First-principles data

Compound	Space group	Case	Method	Remark	Result
indium(II) sulfide	P3̄m1	-	r2SCAN+rVV10 with independent particles and HSE06's gap, where absorption reaches 1 per μm	-	optical absorption edge taken at α = 1 μm⁻¹ 1.63 eV
CaLaZnNbN4	I-4	-	r2SCAN with independent particles and HSE06's gap, where absorption reaches 1 per μm	by direct transitions alone, 0.22 eV above the indirect gap	optical absorption edge taken at α = 1 μm⁻¹ 3.44 eV
In₈Te₁₂S₃	C2/c	-	r2SCAN+rVV10 with independent particles and HSE06's gap, where absorption reaches 1 per μm	-	optical absorption edge taken at α = 1 μm⁻¹ 1.65 eV
ZnSn2O3	Cmc21	-	r2SCAN with independent particles and HSE06's gap, where absorption reaches 1 per μm	by direct transitions alone, 0.31 eV above the indirect gap	optical absorption edge taken at α = 1 μm⁻¹ 3.14 eV
InLiF₂	I4/mcm	gap: HSE06, wavelength: 589, thickness: 500	r2SCAN+rVV10 with independent particles and HSE06's gap, where absorption reaches 1 per μm	-	optical absorption edge taken at α = 1 μm⁻¹ 1.23 eV
HgGe₂Si₂O₇	P1̄	gap: HSE06, wavelength: 589, thickness: 500	r2SCAN with independent particles and HSE06's gap, where absorption reaches 1 per μm	by direct transitions alone, 0.17 eV above the indirect gap	optical absorption edge taken at α = 1 μm⁻¹ 4.50 eV
GaNaAs₄	Pnma	gap: G0W0, wavelength: 589, thickness: 30	r2SCAN+rVV10 with independent particles and G0W0's gap, where absorption reaches 1 per μm	-	optical absorption edge taken at α = 1 μm⁻¹ 1.17 eV
V₂TaMgO₆	P1	gap: HSE06, wavelength: 633, thickness: 200	r2SCAN+U with independent particles and HSE06's gap, where absorption reaches 1 per μm	by direct transitions alone, 0.02 eV above the indirect gap	optical absorption edge taken at α = 1 μm⁻¹ 1.58 eV
AgScHfO4	Pnma	-	an independent-particle absorption spectrum (r2SCAN, shifted to HSE06's gap)	by direct transitions alone, 0.62 eV above the indirect gap	optical absorption edge taken at α = 1 μm⁻¹ 4.43 eV
bismuth pyrotitanate	P3₁	gap: own, wavelength: 589, thickness: 500	r2SCAN with independent particles and r2SCANh's gap, where absorption reaches 1 per μm	-	optical absorption edge taken at α = 1 μm⁻¹ 3.76 eV
LaKP₂Se₆	P2₁/c	-	an independent-particle absorption spectrum (r2SCAN+rVV10, shifted to HSE06's gap)	-	optical absorption edge taken at α = 1 μm⁻¹ 3.10 eV; static birefringence Δn (IPA) 0.141; variation of the optical absorption onset with polarisation 0.09 eV; long-wavelength refractive index (IPA) 2.52; electronic contribution to the relative permittivity at the independent-particle level 6.36; computed blueshift of the optical absorption onset from the electronic band gap 0.11 eV
AlGa₂Mg₆LiTe₉	Cm	gap: HSE06, wavelength: 589, thickness: 500	r2SCAN+rVV10 with independent particles and HSE06's gap, where absorption reaches 1 per μm	-	optical absorption edge taken at α = 1 μm⁻¹ 1.21 eV
Ge2O3Se	C2	-	r2SCAN with independent particles and HSE06's gap, where absorption reaches 1 per μm	by direct transitions alone, 0.29 eV above the indirect gap	optical absorption edge taken at α = 1 μm⁻¹ 3.91 eV